{"formula": "zinc-blende SiC", "case": "iron atom occupying a carbon lattice site, Q = +3 e, N_unpaired = 3, Fe shifted off the lattice site (quasi-interstitial with adjacent vacancy), free-carrier scattering omitted, N_defect = 1 x 10^20 cm^-3, at 300 K within the RTA", "xc": "HSE06 (partly with r²SCAN force constants) + T-matrix and Boltzmann transport", "remark": "the same calculation in r2SCAN missed its lab check on dopants that give free carriers; the defect's scattering is probably a little low; leaves out scattering by the defect's spin or reorientation; may not be converged in the phonon mesh; from a small supercell, whose images affect the defect strongly", "ν at 50% cumulative κL [THz]": 1.9, "MFP at the 50% point of the phonon thermal conductivity accumulation function [nm]": 4000}